zirconium monosilicide (Cmcm, no. 63), V_Zr-V_Si divacancy by RPBE (remark: the same calculation in r2SCAN missed its lab check on diffusion in compounds) -> Em (∥ a) 1.94 eV, activation energy for diffusion along a (formation + migration), stoichiometric crystal at 300 °C 5.54 eV, migration barrier along c 1.94 eV, activation energy for diffusion along c (formation + migration), stoichiometric crystal at 300 °C 5.54 eV
diffusion of the Sc self-interstitial along the Σ5 (210)[001] symmetric tilt grain boundary in L12 Al3Sc by r²SCAN (remark: not checked against measurements; the defect's lowest form includes an antisite, and might come apart; a path might leave an antisite behind) -> migration barrier along [001] 1.94 eV
molybdenum mononitride (Pnma, no. 62), V(Mo) migration, self-diffusion, lattice constants in the order a > c > b by PBEsol on r2SCAN geometries (remark: not checked against measurements; the perfect host can distort, which makes this less sure; a lower path may be missing; activation energies built on it missed their lab check) -> 3D migration barrier 3.07 eV
titanium diboride (P6/mmm, no. 191), interstitial Ru (Ruᵢ) diffusion by r²SCAN (remark: not checked against measurements) -> Em in the (001) plane 0.34 eV, 3D migration barrier 2.00 eV
Al3Li (Pm-3m), Al-Li divacancy by RPBE (remark: the same calculation in r2SCAN missed its lab check on diffusion in compounds; its lowest form is 2 × Li vacancy plus Li on Al's site) -> diffusion barrier 0.47 eV, diffusion activation energy Q, E_f + Em, stoichiometric composition at 300 °C 1.86 eV, diffusion barrier with the lowest metastable state along the pathway as the energy zero 0.39 eV
C (Fd-3m), Ni migration by the interstitial mechanism, path: the lowest for long-range travel, charge 0 by r²SCAN -> diffusion barrier 0.42 eV
titanium monocarbide (Fm3̄m, no. 225), interstitial Ag (Agᵢ) diffusion by r²SCAN (remark: not checked against measurements) -> 3D migration barrier 3.83 eV, dissolution energy of Ag at the rate-limiting saddle point (reference: bulk silver) 11.67 eV, E_int − E_min, with E_int for the true interstitial and E_min for the lowest-energy form, on a host site 3.10 eV, direct interstitial hopping barrier (no intermediate substitutional configuration) 0.98 eV
fluorite-type cobalt disilicide, interstitial He (Heᵢ) diffusion, path: the lowest for long-range travel by r²SCAN (remark: not checked against measurements) -> diffusion barrier 3.20 eV, ΔVm (> 0 if the migration barrier rises under compression) 7.2 Å3, biaxial strain sensitivity of the activation energy for migration, (001) plane, tension positive, signed minimum over orientations -82 meV/%, dE_m/dε for in-plane biaxial strain, (001) plane (ε > 0 in tension, max. over orientations) -65 meV/%, minimum strain derivative of the migration barrier over orientations, uniaxial stress along [100] (tensile strain positive) -26 meV/%, max. dE_m/dε over orientations (uniaxial stress ∥ [100], tensile ε > 0) -15 meV/%
iridium dioxide (P4₂/mnm, no. 136), interstitial Ru (Ruᵢ) diffusion by r²SCAN (remark: not checked against measurements) -> migration energy along [001] 0.13 eV, 3D migration barrier 1.62 eV, dissolution energy of Ru at the rate-limiting saddle point (reference: bulk ruthenium) 4.70 eV
osmium adatom on the Al termination of CsCl-type OsAl(111), lowest-energy termination, no surface reconstruction by r²SCAN (remark: this method missed its lab check on pure metals' adatoms; uses lower magnetic states in which it wasn't relaxed; this ideal face wouldn't be stable in equilibrium) -> Em 1.65 eV
diffusion of the interstitial N along the Σ5 (310)[001] symmetric tilt grain boundary in CsCl-type IrAl by RPBE (remark: not checked against measurements) -> migration barrier along [001] 0.54 eV, migration barrier along [13̄0] 2.90 eV, excess migration barrier over bulk for the easiest direction 0.10 eV, migration barrier in the easiest direction minus the bulk's, plus the segregation energy -2.44 eV
TiSi2 (Fddd), Pd migration by the interstitial mechanism, axes a < b < c by optB86b-vdW on r2SCAN geometries (remark: not checked against measurements) -> 3D migration barrier 0.91 eV, dissolution energy of Pd at the rate-limiting saddle point (reference: bulk palladium) 2.90 eV
diffusion of the interstitial N in bulk θ-CuAl2 by RPBE (remark: not checked against measurements) -> migration barrier Em 1.49 eV
zinc-blende gallium(III) phosphide (F4̄3m, no. 216), diffusion of Ga-site Ti via Ga vacancies, path: the lowest for long-range travel, charge -2 by HSE06 (remark: not checked against measurements) -> diffusion barrier 1.97 eV, ΔVm (> 0 if the migration barrier rises under compression) 0.2 Å3, biaxial strain sensitivity of the activation energy for migration, (001) plane, tension positive, signed minimum over orientations -56 meV/%, dE_m/dε for in-plane biaxial strain, (001) plane (ε > 0 in tension, max. over orientations) 64 meV/%, minimum strain derivative of the migration barrier over orientations, uniaxial stress along [110] (tensile strain positive) -42 meV/%, max. dE_m/dε over orientations (uniaxial stress ∥ [110], tensile ε > 0) 52 meV/%
diffusion of the As interstitial or interstitialcy in bulk diamond-cubic Si, with charge 0 by DD-PBE0 (remark: not checked against measurements) -> migration barrier Em 0.21 eV
monoclinic HfO2 (P21/c), Ta migration by the interstitial mechanism, path: the lowest for long-range travel along one line, charge +2 by r²SCAN (remark: not checked against measurements) -> diffusion barrier 2.75 eV